First-principles data

| Crystal | Case | Theory | Remark | Result |
|---|---|---|---|---|
| amorphous Si$_3$N$_4$ film surface with NH$_2$ and NH site densities of 4.3 and 4.3 nm⁻², respectively | tricarbonyl(trimethylenemethane)ruthenium adsorbed on a full inhibitor layer of butyltrihydroxysilane (bound by Si(nBu)(OH)3 + NH2* → SiC4H11O3* + NH3; 3.4 per nm²), less one molecule per cell,, A = 1.16 nm², P = 10 Pa | transition-state theory on optB88-vdW//r2SCAN+rVV10 | not checked against measurements; one patch of a glass that a learned potential made; the reference layer relaxed to a lower form; the slab has a lower form; with estimated vibrations | log10 θ$_{mol}$,eq (fractional, non-reactive) at 250 °C -5.3 |
| SiOCH model surface of methylated a-SiO$_2$ (2.8 Si-CH$_3$/nm², 1.4 OH/nm²) | RuO4 adsorbed on a full inhibitor layer of HCOOH (bound by HCOOH + OH* → CHO2* + H2O; 1.4 per nm²), A = 1.45 nm², P = 10 Pa | transition-state theory on optB88-vdW//r2SCAN+rVV10 | not checked against measurements; one patch of a glass that a learned potential made; the slab may have a lower form; with estimated vibrations | log10 θ$_{mol}$,eq (fractional, non-reactive) at 250 °C -6.2 |
| amorphous TiO2 with 4.1 OH per nm² | MoO2Cl2 adsorbed on a full inhibitor layer of aniline (bound by aniline + OH* → C6H6N* + H2O; 2.7 per nm²), 1.46 nm² cell, gas at 10 Pa | transition-state theory on r2SCAN+rVV10 | not checked against measurements; one patch of a glass that a learned potential made; with estimated vibrations | log10 θ$_{mol}$,eq (fractional, non-reactive) at 400 °C -2.5 |
| bare Mo(110) | bis(tert-butylimido)bis(dimethylamido)molybdenum adsorbed on a full inhibitor layer of trimethoxy(propyl)silane (bound by Si(nPr)(OMe)3 → SiC5H13O2* + CH2O* + ½ H2; 2.0 per nm²), less one molecule per cell,, 1.54 nm² cell, gas at 10 Pa | transition-state theory on r2SCAN+rVV10 | not checked against measurements; it binds more strongly between the inhibitors; rates may be too high at low temperature; with estimated vibrations | log10 θ$_{mol}$,eq (fractional, non-reactive) at 250 °C -4.8 |
| Cu(111) (clean surface) | RuO4 adsorbed on a full inhibitor layer of HCOOH (bound by HCOOH → CHO2* + ½ H2; 6.7 per nm²), less one molecule per cell,, A = 1.48 nm², P = 10 Pa | transition-state theory on rev-vdW-DF2//r2SCAN+rVV10 | not checked against measurements; with estimated vibrations | log10 θ$_{mol}$,eq (fractional, non-reactive) at 250 °C 0.0 |
| Ru(0001) (clean surface) | tricarbonyl(2,3-dimethylbutadiene)ruthenium adsorbed on a full inhibitor layer of aniline (bound by aniline → C6H6N* + ½ H2; 1.9 per nm²), A = 1.57 nm², P = 10 Pa | transition-state theory on r2SCAN+rVV10 | not checked against measurements; it binds more strongly between the inhibitors; with estimated vibrations | log10 θ$_{mol}$,eq (fractional, non-reactive) at 250 °C -6.9 |
| W(110) (clean surface) | tetrakis(dimethylamido)hafnium adsorbed on a full inhibitor layer of butanoic acid (bound by nPrCOOH → C4H7O* + O* + ½ H2; 4.0 per nm²), less one molecule per cell,, A = 1.48 nm², P = 10 Pa | transition-state theory on r2SCAN+rVV10 | not checked against measurements; with estimated vibrations | log10 θ$_{mol}$,eq (fractional, non-reactive) at 250 °C -4.2 |
| amorphous Al$_2$O$_3$ film surface with an areal OH density of 7.2/nm² | MoO2Cl2 adsorbed on a full inhibitor layer of HCOOH (bound by HCOOH + OH* → CHO2* + H2O; 4.5 per nm²), A = 1.11 nm², P = 10 Pa | transition-state theory on HSE06-D3(BJ)//r2SCAN+rVV10 | not checked against measurements; one patch of a glass that a learned potential made; the slab has a lower form; with estimated vibrations | log10 θ$_{mol}$,eq (fractional, non-reactive) at 400 °C -5.7 |